We ran rev-vdW-DF2//r²SCAN+rVV10 on the reaction BH3(g) + H* → BH2* + H2(g) (exchange with a surface group; the two bonds swap partners) at a surface Si atom on H-covered Si(001)-2×1, strained by −1.5% in its plane (2.29 nm² cell) (remark: not checked against measurements; a higher saddle may lie on the way; no saddle was found) and found that its activation energy with respect to the adsorbed reactant is 0.71 eV.